crystal & symmetry & theory & remark & hole mass (harmonic mean over directions) [m_e] \\
\hline
VCu$_2$LiSe$_3$S & Cm, #8 & DFT-PBEsol & doubtful & 0.629 \\